Simulation summary

With hybrid DFT (HSE06), we obtain for CaMnBr5Cl in P1 (remark: doubtful: it includes the strain energy of another functional's geometry) an energy of mixing ΔE_mix (reference states: CaMnCl6 and CaMnBr6, both in space group C2) of -1.704 meV per atom.